Calculated properties

crystal & space group & system & functional & result \\
\hline
Al1 Cu1 Ru1 & Imma & - & DFT (r2SCAN) & density of states within about 0.2 eV of the Fermi level 0.530 states/eV per atom; spin polarisation near the Fermi level -27.92 %; largest spin moment on one atom 0.995 μB \\
orthorhombic NiGe & Pnma & -1.5% uniaxial strain along [001], other dimensions held & DFT (LDA) & density of states within about 0.2 eV of the Fermi level 0.277 states/eV per atom \\